DFT results

m-ZrO2, calcium–hydrogen complex (Ca_Zr–H_i), charge 0, spin 1/2, about C1 symmetry, nucleus: Zr with 7 O at 2.07 to 2.23 Å, 3.56 Å from the atom with the most spin, mean of 2 alike / HSE06 (remark: this charge is never the stable one) / C_Q(⁹¹Zr) -21.8 MHz / EFG asymmetry parameter η 0.51 / ∫(ρ↑ − ρ↓) dV over the atom's Voronoi cell -0.003 electrons / N_s↑ − N_s↓ in the atom's PAW sphere -0.001 electrons / d-projected spin magnetization within the atom's PAW sphere -0.003 electrons